At the r2SCAN level, Sb on Al's site in Al7BN8 (space group Cm) (an ordered alloy, on the 4b site with 4 N neighbours at a mean 1.90 Å) shows a Sb site-projected magnetic moment inside the PAW augmentation sphere, defect charge -3 of 0.21 μ_B.